Co3PdTe8 (C2/m), +1.6% uniaxial strain along [010] by PBEsol -> calculated electronic band gap 0.00 eV
Al2PAs (R-3m), on the lattice of Ga2PAs by SCAN+rVV10 -> calculated electronic band gap 0.43 eV
NiAl2S4 (C2/m) by PBEsol+DMFT -> calculated electronic band gap 2.35 eV
C2H5N11O2 (P-1), at 4.5 GPa by HSE06+D3 -> calculated electronic band gap 2.98 eV
TiPtSe2Te2 (P-3m1) by v2-sregTM -> calculated electronic band gap 0.00 eV
Ag3Cd2AsO6 (C2/m), +1.2% shear strain between [010] and [100] by HSE06 -> calculated electronic band gap 1.37 eV
Pb3Bi4 (P-43m), at 2 GPa by HSE06 -> calculated electronic band gap 0.00 eV
SNF3 (Pnma), at 6 GPa by HSE06+D3 -> calculated electronic band gap 6.46 eV